Calculated properties

We ran r²SCAN+D3 on tetragonal USi<sub>2</sub> and found that its magnetic moment per atom is 0.80 μB per atom.